First-principles data

HSEsol gives a 2D form of PbTiCl3I3 (both in-plane lattice constants changed by -1.6%) a calculated lowest direct band-gap energy E_dir of 2.177 eV. GW (G0W0@PBE) gives HfO2 in P42/nmc (-3% biaxial strain in the (001) plane) a calculated lowest direct band-gap energy E_dir of 6.416 eV. As measured, unstrained HfO2 (phase not stated) has a smallest direct gap of 5.9 eV. PBE0 predicts that CsPbHBr2 in P4/mmm has a calculated lowest direct band-gap energy E_dir of 1.188 eV. HSE06 gives AgAl5S8 in F-43m a calculated lowest direct band-gap energy E_dir of 2.321 eV. PBEsol0 gives Cu2HgBr4 in I-42m a calculated lowest direct band-gap energy E_dir of 1.668 eV. HSEsol gives LaSc3B4O12 in R32 (at the lattice parameters of LaFe3B4O12) a calculated lowest direct band-gap energy E_dir of 6.804 eV. AM05 predicts that SiGe in Pmma has a calculated lowest direct band-gap energy E_dir of 0.554 eV. HSEsol gives a 2D form of GeSn2S3Se3 a calculated lowest direct band-gap energy E_dir of 1.870 eV. PBE0 predicts that CdScInO4 in R3m (+3% uniaxial strain along [0001], other dimensions held) has a calculated lowest direct band-gap energy E_dir of 3.122 eV. HSE06 gives titanium orthosilicate (TiSiO4) in I-4 ((110) in-plane biaxial strain of +1%) a calculated lowest direct band-gap energy E_dir of 5.884 eV. GW (G0W0@PBE) predicts that AlBNP in P3m1 has a calculated lowest direct band-gap energy E_dir of 2.301 eV. r²SCAN predicts that BaHfSi3O9 in P-6c2 (+1.6% biaxial strain in (0001), no Poisson relaxation) has a calculated lowest direct band-gap energy E_dir of 5.275 eV. HSE03 gives lutetium chloride (LuCl3) in P6_3/m (at the lattice parameters of LaCl3) a calculated lowest direct band-gap energy E_dir of 5.692 eV. LDA predicts that Ga2B2N3As in Pmm2 (at 2 GPa) has a calculated lowest direct band-gap energy E_dir of 1.244 eV. rSCAN gives BiIn3O6 in R3 (+2% biaxial strain in the (0001) plane) a calculated lowest direct band-gap energy E_dir of 2.523 eV. HSE06 gives a sheet of Sn3GeS8 a calculated lowest direct band-gap energy E_dir of 2.123 eV.